| compound | space group | case | functional | remark | result |
|---|---|---|---|---|---|
| ZnO | - | Sb<sub>Zn</sub> center, charge +3, no free-carrier scattering, 1e20 defects/cm³ | HSE06 (partly with r²SCAN force constants) + T-matrix and Boltzmann transport | the same calculation in r2SCAN missed its lab check on dopants that give free carriers; the defect's scattering is probably a little low; the change in the bonds probably reaches beyond the atoms calculated | mean inverse phonon lifetime at 1.5 THz from defect-induced force-constant changes alone 9.0 ns⁻¹; mean inverse phonon lifetime at 2 THz from defect-induced force-constant changes alone 41 ns⁻¹; mean inverse phonon lifetime at 3 THz from defect-induced force-constant changes alone 110 ns⁻¹; mean inverse phonon lifetime at 4 THz from defect-induced force-constant changes alone 100 ns⁻¹ |
| diamond (C) | - | Mn<sub>i</sub> center, charge +1, no free-carrier scattering, 1e20 defects/cm³ | PBEsol (partly with r²SCAN force constants) + T-matrix and Boltzmann transport | the same calculation in r2SCAN missed its lab check on dopants that give free carriers; from a small supercell, whose images affect the defect strongly; rough, as a distortion around the defect is nearly unstable | mean inverse phonon lifetime at 4 THz from defect-induced force-constant changes alone 43 ns⁻¹; mean inverse phonon lifetime at 6 THz from defect-induced force-constant changes alone 450 ns⁻¹; mean inverse phonon lifetime at 8 THz from defect-induced force-constant changes alone 160 ns⁻¹; mean inverse phonon lifetime at 12 THz from defect-induced force-constant changes alone 220 ns⁻¹; mean inverse phonon lifetime at 16 THz from defect-induced force-constant changes alone 220 ns⁻¹; mean inverse phonon lifetime at 24 THz from defect-induced force-constant changes alone 190 ns⁻¹ |
| β-Si3N4 | P63/m | interstitial Li, charge +1, no free-carrier scattering, 1e20 defects/cm³ | r²SCAN + T-matrix and Boltzmann transport | this method missed its lab check on dopants that give free carriers; the defect's scattering is probably a little low; this method makes the pure crystal's conductivity far too high; rough, as an atom is too loosely held to be harmonic | mean inverse phonon lifetime at 2 THz from defect-induced force-constant changes alone 0.11 ns⁻¹; mean inverse phonon lifetime at 3 THz from defect-induced force-constant changes alone 0.90 ns⁻¹; mean inverse phonon lifetime at 4 THz from defect-induced force-constant changes alone 1.2 ns⁻¹; mean inverse phonon lifetime at 6 THz from defect-induced force-constant changes alone 6.4 ns⁻¹; mean inverse phonon lifetime at 8 THz from defect-induced force-constant changes alone 30 ns⁻¹; mean inverse phonon lifetime at 12 THz from defect-induced force-constant changes alone 25 ns⁻¹ |
| 3C-SiC | F-43m | Co on Si's site, charge +1, no free-carrier scattering, 1e20 defects/cm³ | PBEsol (partly with r²SCAN force constants) + T-matrix and Boltzmann transport | the same calculation in r2SCAN missed its lab check on dopants that give free carriers; the defect's scattering is probably a little low; from a small supercell, whose images affect the defect strongly | mean inverse phonon lifetime at 2 THz from defect-induced force-constant changes alone 0.066 ns⁻¹; mean inverse phonon lifetime at 3 THz from defect-induced force-constant changes alone 0.36 ns⁻¹; mean inverse phonon lifetime at 4 THz from defect-induced force-constant changes alone 1.2 ns⁻¹; mean inverse phonon lifetime at 6 THz from defect-induced force-constant changes alone 6.2 ns⁻¹; mean inverse phonon lifetime at 8 THz from defect-induced force-constant changes alone 37 ns⁻¹; mean inverse phonon lifetime at 12 THz from defect-induced force-constant changes alone 50 ns⁻¹ |
| AlN | - | Sb<sub>Al</sub> center, charge -2, no free-carrier scattering, 1e20 defects/cm³ | PBEsol (partly with r²SCAN force constants) + T-matrix and Boltzmann transport | the same calculation in r2SCAN missed its lab check on dopants that give free carriers; the defect's scattering is probably a little low; from a small supercell, whose images affect the defect strongly | mean inverse phonon lifetime at 2 THz from defect-induced force-constant changes alone 3.7 ns⁻¹; mean inverse phonon lifetime at 3 THz from defect-induced force-constant changes alone 86 ns⁻¹; mean inverse phonon lifetime at 4 THz from defect-induced force-constant changes alone 120 ns⁻¹; mean inverse phonon lifetime at 6 THz from defect-induced force-constant changes alone 210 ns⁻¹; mean inverse phonon lifetime at 8 THz from defect-induced force-constant changes alone 210 ns⁻¹; mean inverse phonon lifetime at 12 THz from defect-induced force-constant changes alone 140 ns⁻¹ |
| cubic BN | F-43m | Sb<sub>B</sub> center, charge +1, 1 unpaired electron, no free-carrier scattering, 1e20 defects/cm³ | PBEsol (partly with r²SCAN force constants) + T-matrix and Boltzmann transport | the same calculation in r2SCAN missed its lab check on dopants that give free carriers; the defect's scattering is probably a little low; leaves out scattering by the defect's spin or reorientation; from a small supercell, whose images affect the defect strongly | mean inverse phonon lifetime at 3 THz from defect-induced force-constant changes alone 0.90 ns⁻¹; mean inverse phonon lifetime at 4 THz from defect-induced force-constant changes alone 3.4 ns⁻¹; mean inverse phonon lifetime at 6 THz from defect-induced force-constant changes alone 38 ns⁻¹; mean inverse phonon lifetime at 8 THz from defect-induced force-constant changes alone 310 ns⁻¹; mean inverse phonon lifetime at 12 THz from defect-induced force-constant changes alone 160 ns⁻¹; mean inverse phonon lifetime at 16 THz from defect-induced force-constant changes alone 130 ns⁻¹ |
| β-Ga<sub>2</sub>O<sub>3</sub> | C2/m | Zr<sub>Ga</sub> center, octahedral Ga site, charge +1, no free-carrier scattering, 1e20 defects/cm³ | PBEsol (partly with r²SCAN force constants) + T-matrix and Boltzmann transport | the same calculation in r2SCAN missed its lab check on dopants that give free carriers; the defect's scattering is probably a little low; the longest shear waves are probably too slow | mean inverse phonon lifetime at 1 THz from defect-induced force-constant changes alone 0.19 ns⁻¹ |
| c-In<sub>2</sub>O<sub>3</sub> | - | F<sub>i</sub> center, charge -1, no free-carrier scattering, 1e20 defects/cm³ | PBEsol (partly with r²SCAN force constants) + T-matrix and Boltzmann transport | the same calculation in r2SCAN missed its lab check on dopants that give free carriers; the defect's scattering is probably a little low | mean inverse phonon lifetime at 0.5 THz from defect-induced force-constant changes alone 0.032 ns⁻¹; mean inverse phonon lifetime at 1 THz from defect-induced force-constant changes alone 0.41 ns⁻¹; mean inverse phonon lifetime at 1.5 THz from defect-induced force-constant changes alone 1.7 ns⁻¹; mean inverse phonon lifetime at 2 THz from defect-induced force-constant changes alone 4.8 ns⁻¹; mean inverse phonon lifetime at 3 THz from defect-induced force-constant changes alone 20 ns⁻¹; mean inverse phonon lifetime at 4 THz from defect-induced force-constant changes alone 24 ns⁻¹ |